Simulation summary

According to r²SCAN, CaCu2Ge2 (space group I4/mmm) has a calculated bandgap of 0.00 eV.